Calculated properties

Ba2ZnAs2 [Ibam], at 600 K
functional: r2SCAN+rVV10
frequency at which the normalised accumulated lattice thermal conductivity reaches 50%: 34 cm-1
frequency at which the normalised accumulated lattice thermal conductivity reaches 90%: 92 cm-1

Sr3WN4 [#31]
functional: DFT-r2SCAN
remark: signs depend on the cell's orientation
clamped-ion electro-optic coefficient r33: 1.85 pm/V
clamped-ion electro-optic coefficient r23: -1.08 pm/V
clamped-ion electro-optic coefficient r13: -1.10 pm/V
clamped-ion electro-optic coefficient r51: -1.09 pm/V
clamped-ion electro-optic coefficient r42: -1.06 pm/V

Y2NiRhO6 [#14]
functional: r2SCAN+U
vibrational Helmholtz free energy at 50 K: 62 meV per atom
vibrational Helmholtz free energy at 100 K: 61 meV per atom
vibrational Helmholtz free energy at 200 K: 52 meV per atom
vibrational Helmholtz free energy at 298 K: 36 meV per atom
vibrational Helmholtz free energy at 600 K: -51 meV per atom
vibrational Helmholtz free energy at 1000 K: -222 meV per atom

AgCuHgGeS4 [#82], electron carriers
functional: HSE06 with spin–orbit coupling
S (600 K, doping 1e+18 cm⁻³): -343 uV/K
S (600 K, doping 1e+19 cm⁻³): -163 uV/K
S (600 K, doping 1e+20 cm⁻³): -55 uV/K

Hg2GeO4 [Fddd]
functional: r2SCAN+rVV10
E_hull: 18 meV per atom
cohesive energy Ec: 3.47 eV per atom
ρ_calc: 8.90 g/cm3
formation enthalpy with spin-orbit coupling: -1.048 eV per atom

PtF4 [P2/c]
functional: r2SCAN+rVV10
centroid of the Pt-projected phonon DOS: 184 cm-1
centroid of the F-projected phonon DOS: 356 cm-1

Ho2S3 [#62], at a temperature of 300 K
functional: DFT-r2SCAN
κL: 3.5 W m-1 K-1
κL (isotopically pure): 3.5 W m-1 K-1
phonon thermal conductivity for a grain size of 100 nm: 2.5 W m-1 K-1
phonon thermal diffusivity: 1.9 mm²/s
constant-volume volumetric heat capacity ρc_v: 1.81 MJ/(m³ K)
anharmonic phonon line width in % of frequency (heat-capacity-weighted average): 1.8

Sr2GeSe2S2 [Ama2]
functional: DFT-r2SCAN
powder SHG coefficient: 13.8 pm/V
largest second-harmonic generation d coefficient for all-parallel polarisations: 19.6 pm/V
Miller's ratio: 0.191 pm/V

Ag3SnP7 [#11], electron carriers
functional: r2SCAN with spin–orbit coupling
remark: The undoped crystal's own electrons and holes change the coefficient by 10 μV/K or more up to 10¹⁹ per cm³ at 900 K, and the second set's often at heavier doping and lower temperature too. Those values hang on the gap, and on giving electrons and holes the same relaxation time. r2SCAN usually makes a gap too narrow. HSE06 gives these bands a gap of 1.09 eV
(S²σ/τ)_max at T = 300 K: 8.5 ×10¹⁰ W/(m K² s)
(S²σ/τ)_max at T = 600 K: 23 ×10¹⁰ W/(m K² s)
(S²σ/τ)_max at T = 900 K: 35 ×10¹⁰ W/(m K² s)

SrHg2O2Cl2 [#14]
functional: DFT-r2SCAN
RMS atomic displacement (Sr, a axis, 298 K): 0.109 Å
u_rms(Sr) along b at 298 K: 0.103 Å
root-mean-square displacement of strontium along the c axis at 298 K: 0.119 Å
RMS atomic displacement (Hg, a axis, 298 K): 0.112 Å
u_rms(Hg) along b at 298 K: 0.114 Å
root-mean-square displacement of mercury along the c axis at 298 K: 0.111 Å

RbNaS [#129]
functional: r2SCAN+rVV10
ω_max: 279 cm-1
highest zone-center longitudinal optical phonon frequency: 279 cm-1
phonon band centre: 141 cm-1
Debye temperature from the first moment of the phonon density of states: 271 K
maximum phonon gap: 0 cm-1
vibrational zero-point energy: 26.2 meV per atom

PrB3O6 [C2/c]
functional: DFT-r2SCAN
RMS atomic displacement (Pr, a axis, 298 K): 0.066 Å
u_rms(Pr) along b at 298 K: 0.065 Å
root-mean-square displacement of praseodymium along the c axis at 298 K: 0.070 Å
RMS atomic displacement (B, a axis, 298 K): 0.073 Å
u_rms(B) along b at 298 K: 0.068 Å
root-mean-square displacement of boron along the c axis at 298 K: 0.080 Å

CdSb2 [#98]
functional: r2SCAN+rVV10
root-mean-square displacement of Cd along one axis at 0 K: 0.050 Å
root-mean-square displacement of Sb along one axis at 0 K: 0.041 Å

ullmannite-type IrSbSe [#198]
functional: DFT-r2SCAN
Raman shift of the strongest line: 217 cm-1
percent of the area under the Raman spectrum due to the strongest band: 39
Raman scattering efficiency S of the strongest mode: 2900 ×10⁻⁹ per cm per sr
total Raman efficiency S_tot: 7300 ×10⁻⁹ per cm per sr
average electronic permittivity εel: 15.90

LaH3 [Fm-3m]
functional: r2SCAN with spin–orbit coupling
remark: The undoped crystal's own electrons and holes change the coefficient by 10 μV/K or more up to 10¹⁸ per cm³ at 300 K, up to 10¹⁹ at 600 K and up to 10²⁰ at 900 K, and the second set's often at heavier doping and lower temperature too. Those values hang on the gap, and on giving electrons and holes the same relaxation time. r2SCAN usually makes a gap too narrow. HSE06 gives these bands a gap of 0.21 eV
intrinsic electrical conductivity divided by the relaxation time at 300 K: 0.31 ×10¹⁸ per Ω m s
intrinsic electrical conductivity divided by the relaxation time at 600 K: 1.9 ×10¹⁸ per Ω m s
intrinsic electrical conductivity divided by the relaxation time at 900 K: 4.7 ×10¹⁸ per Ω m s

BCl3 [#176]
functional: r2SCAN+rVV10
root-mean-square displacement of boron along the c axis at 298 K: 0.190 Å
u_rms,⊥c(B, 298 K): 0.184 Å
root-mean-square displacement of chlorine along the c axis at 298 K: 0.255 Å
u_rms,⊥c(Cl, 298 K): 0.205 Å

Y3MgRh4 [#166]
functional: DFT-r2SCAN
phonon energy at which the cumulative resistivity at 77 K reaches 50% of its total: 12 meV

BaY2PdO5 [#127]
functional: DFT-r2SCAN
average linear thermal expansivity at T = 300 K: 11.9 ppm/K
average linear CTE (300–1000 K): 13.1 ppm/K
mean linear CTE at 300 K (full QHA): 12.9 ppm/K
average Gruneisen parameter at 300 K: 2.06
thermal pressure coefficient γV at 300 K: 5.1 MPa/K
zero-point volume expansion: 0.70 % of volume

ZnMnCr4Se8 [#216], at a temperature of 600 K
functional: DFT-r2SCAN
frequency at which the normalised accumulated lattice thermal conductivity reaches 50%: 46 cm-1
frequency at which the normalised accumulated lattice thermal conductivity reaches 90%: 96 cm-1

MoF4 [P1]
functional: DFT-HSE06
high-frequency dielectric constant: 2.79
index of refraction (n): 1.67
birefringence δ: 0.219
electronic zero-frequency reflectivity R(0): 0.063
electronic contribution to the polarizability: 5.49 Å³ per formula unit

MgSiAsP [#9]
functional: DFT-r2SCAN
pressure coefficient dω/dp of the highest optical phonon: 9.0 cm-1/GPa
−∂ln ν/∂ln V for the topmost phonon mode: 1.37
minimum of −∂ln ωi/∂ln V over modes with ωi ≥ 50 cm-1: -1.2
B: 71 GPa

BaInP [#62], at a temperature of 300 K
functional: r2SCAN+rVV10
frequency at which the normalised accumulated lattice thermal conductivity reaches 50%: 37 cm-1
frequency at which the normalised accumulated lattice thermal conductivity reaches 90%: 93 cm-1

ZnGeAsP [R3m], electrons
functional: r2SCAN with spin–orbit coupling
remark: The undoped crystal's own electrons and holes change the coefficient by 10 μV/K or more up to 10¹⁹ per cm³ at 300 K, up to 10²⁰ at 600 K and up to 10²⁰ at 900 K, and the second set's often at heavier doping and lower temperature too. Those values hang on the overlap, and on giving electrons and holes the same relaxation time. r2SCAN can close a real gap. HSE06 gives these bands a gap of 0.04 eV
S (600 K, doping 1e+18 cm⁻³): -74 uV/K
S (600 K, doping 1e+19 cm⁻³): -83 uV/K
S (600 K, doping 1e+20 cm⁻³): -125 uV/K
S (600 K, doping 1e+21 cm⁻³): -51 uV/K

sphalerite ZnTe, electron carriers
functional: r2SCAN with spin–orbit coupling
S (600 K, doping 1e+18 cm⁻³): -320 uV/K
S (600 K, doping 1e+19 cm⁻³): -156 uV/K
S (600 K, doping 1e+20 cm⁻³): -133 uV/K